OH on Se's site in free-standing monolayer GeSe (puckered); HSE06 (remark: a lower bound, as the guest's own compounds aren't counted; not checked against measurements); neutral formation energy, Ge-rich, with O from O₂ gas and H from H₂ gas -0.96 eV; neutral formation energy, Se-rich, with O from O₂ gas and H from H₂ gas -0.60 eV
clean Ge(100)-p(2×2) buckled-dimer surface after addition of 1.6 O atoms per nm², recoil ejection of GeO from the surface, kick along the outward normal to the group GeO as a whole with ligands that it shared with its neighbours, which has 3 Ge-Ge, 1 Ge-O and 1 O-Ge bonds to the surface and whose Ge lies 0.82 Å below the highest atom, 1.28 nm² cell at 0 K, one trajectory after a recoil of 6.565 eV; r2SCAN molecular dynamics; magnetisation integrated within the GeO group's atomic spheres at t = 180.13 fs 0.00 μB; magnetisation integrated within the GeO group's atomic spheres at t = 237.76 fs 0.00 μB
bare wurtzite ZnO(10-10), ordered monolayer of the sulfonic acid C18H38O3S (R-SO3H → RSO3* + H*, R = octadecyl, H* on a surface anion), 2.39 molecules per nm², 2 per cell; rev-vdW-DF2; no. of gauche bonds in tails 0 per cell; ⟨N_bonds⟩ (molecule–surface) 2 per molecule; average length of the bonds between the molecule's oxygen and surface zinc 2.01 Å
reaction Mo(N(CH3)2)4* → Mo(CH3NCH2)(N(CH3)2)3* + H* on Si-terminated tetragonal MoSi2(112) precovered with 19.4 Mo per nm², 1.65 nm² cell; optB88-vdW//rev-vdW-DF2 (remark: the same calculation in rev-vdW-DF2 missed its lab check on clean surfaces' barriers; the clean surface was searched harder than the layer; the clean surface's value is doubtful); transition-state destabilisation relative to the clean surface, both energies referenced to the gas (positive = less stable) -2.84 eV
decomposition of surface-bound CHCHCHCHCH to surface-bound CHCHCHCH and CH on aluminum-terminated Ni₂Al₃(10-11); harmonic transition-state theory on r2SCAN+rVV10//rev-vdW-DF2 (remark: the same calculation in rev-vdW-DF2 missed its lab check on barriers); log10 kf(200 °C) in s⁻¹ 4.3; log10 kf(300 °C) in s⁻¹ 5.9; log10 kf(400 °C) in s⁻¹ 7.1; log10 of the reverse rate constant in s⁻¹ at 300 °C, per site at unit coverages -1.4
h-BN, interstitial H atom next to a Be-for-B substitution, at the measured lattice, charge 0, atom: N with 1 H at 1.03 Å, 2 B at 1.48 Å and 1 Be at 1.65 Å, 1.0 Å from the defect; r2SCAN; ground-state partial charge on nitrogen from Bader analysis -2.02 e; Bader charge difference Δq of N (defective minus pristine crystal) 0.20 e
reaction HCl* → Cl* + H* on Si-terminated MnP-type RhSi(011) (axes b < a < c) precovered with 8.8 Cl per nm², 1.58 nm² cell; RPBE//rev-vdW-DF2 (remark: the saddle has no imaginary mode on a rigid slab; it binds differently on the clean surface); transition-state destabilisation relative to the clean surface, both energies referenced to the gas (positive = less stable) 1.06 eV
α-cristobalite SiO2(101) with 4.9 single silanols per nm², reaction O-Zr(MeCp)2(OMe)* + NH3 → O-Zr(MeCp)2(NH2)* + MeOH (co-reactant's ligand exchange; following O-H* + Zr(MeCp)2Me(OMe) → O-Zr(MeCp)2(OMe)* + CH4; the grafted Zr is bonded to one O of the surface), 1.63 nm² cell; transition-state theory on rev-vdW-DF2//r2SCAN+rVV10 (remark: r2SCAN+rVV10 missed its lab check on barriers; the products lie above the transition state); log10 reaction rate (s⁻¹ per free site, from the gas, 1 Torr, 100 °C) -0.4; log10 reaction rate (s⁻¹ per free site, from the gas, 1 Torr, 200 °C) 0.1; log10 reaction rate (s⁻¹ per free site, from the gas, 1 Torr, 300 °C) 0.5; log10 reaction rate (s⁻¹ per free site, from the gas, 1 Torr, 400 °C) 0.8; log10 of the rate constant (s⁻¹) for reaction from the adsorbed state at 100 °C 3.3; log10 of the rate constant (s⁻¹) for reaction from the adsorbed state at 200 °C 5.2
4H-SiC, Si-on-C antisite next to a Ga-for-Si substitution, in its lowest form at each charge; DD-r2SCAN (remark: not checked against measurements); lowest principal elastic dipole moment at charge 0 (positive sign: defect expands the lattice) 18.7 eV; intermediate eigenvalue of the elastic dipole tensor in charge state 0 (positive for lattice expansion) 29.8 eV; largest principal value of the elastic dipole tensor in charge state 0 (positive for lattice expansion) 30.9 eV
uncovered (111) face of iridium, Cl atom (bonded to Ta) of intact adsorbed TaCl5, coverage 0.98 per nm²; PBEsol ΔSCF on r2SCAN+rVV10 geometries (remark: not checked against measurements; a charge-transfer final state, so the main line may lie higher); ΔEB(Cl 2p3/2) + Φ(adsorbate-free surface), relative to the average over 5 Cl bonded to Ta in gaseous TaCl₅ -2.32 eV
amorphous InGaZnO₄ network, reaction Ga-O + NH3 → Ga-NH2 + H-O of one molecule with one Ga-O bond, at one 2 Å bond picked for a low transition state, with the attacked Ga bonded to 5 O, and the leaving O to 2 Ga and 2 In at angles of 93°, 100° and 121° to the bond, at the transition state; r2SCAN+rVV10 (remark: a learned potential made the glass; other bonds change too; the attacked bond doesn't fully break); distance of the departing oxygen atom from the attacked gallium atom 2.33 Å; Ga–N_mol distance at the attacked Ga 2.33 Å; separation of the migrating hydrogen from the molecule-derived nitrogen 1.66 Å; distance of the transferred hydrogen atom from the leaving oxygen atom 1.00 Å
sinoite (Si₂N₂O), Ni-for-Si substitution, charge 0, spin 2, about C1 symmetry, nucleus: Si with 1 O at 1.61 Å and 3 N at 1.71 to 1.75 Å, 3.09 Å from the atom with the most spin; DD-PBE0 on HSE06 geometries; atomic spin population (Voronoi partitioning) 0.004 electrons
amorphous 4:1:1 indium-gallium-zinc oxide, O atom (bonded to 2 In, 1 Ga and 1 Zn; 3.12 Å from the defect) at an O vacancy (charge +2; the missing O was bonded to 3 In and 1 Ga; nearest metals Ga at 2.3 Å, In at 2.6 Å, In at 2.6 Å, In at 2.6 Å and Zn at 2.7 Å); r2SCAN (remark: not checked against measurements; a learned potential made the glass; without the cell's charged background, about 0.2 eV higher per unit of positive charge; with the core hole its sign may differ); initial-state O 1s core-level shift (CLS) from the mean O binding energy in the defect-free film 0.55 eV; O 1s binding energy shift without final-state effects, relative to the same atom in the absence of the defect 0.16 eV
amorphous 3:1:2 indium-gallium-zinc oxide, O atom (bonded to 4 In; 2.61 Å from the defect) at an O vacancy with one H 2.3 Å away (charge -1; as H on metal; the missing O was bonded to 3 In and 1 Ga; the metals nearest to the vacant site are Ga at 1.8 Å, In at 2.1 Å, In at 2.3 Å, In at 2.7 Å and Zn at 3.0 Å); HSE06 on r2SCAN geometries (remark: such values missed their lab check; a learned potential made the glass; the structure isn't a minimum in HSE06; it may ionize in a larger cell; metals trap two of the electrons, and in HSE06 such forms are almost never as stable as charge +1); C_Q(¹⁷O) 1.39 MHz
Si(111):H (1 H per topmost Si), ordered monolayer of the alkene C8H7F9 (Si-H* + R-CH=CH2 → Si-CH2CH2R*, R = 1H,1H,2H,2H-perfluorohexyl), 2.23 molecules per nm², 2 per cell; optB88-vdW on rev-vdW-DF2 geometries (remark: this kind of calculation missed its lab check; such changes were mostly too negative); work function shift relative to the uncoated surface, from the vacuum potential step in the absence of band bending -0.16 eV
amorphous 1:4:1 indium-gallium-zinc oxide, Ga atom (bonded to 4 O; 3.65 Å from the defect) at an O vacancy (charge 0; the missing O was bonded to 3 Ga and 1 Zn; nearest metals Ga at 1.4 Å, Ga at 1.8 Å, Ga at 2.4 Å, Zn at 2.5 Å and Ga at 3.7 Å); r2SCAN (remark: such values missed their lab check; a learned potential made the glass; the sign means little, as η is near 1); ⁷¹Ga quadrupolar coupling constant C_Q 10.6 MHz; ηQ 0.96